First-principles data

rSCAN run on Ta3C2N in Ama2 (remark: doubtful: it includes the strain energy of another functional's geometry) finished: mixing energy relative to TaN and TaC in the P6̄2m structure = -40.90 meV atom⁻¹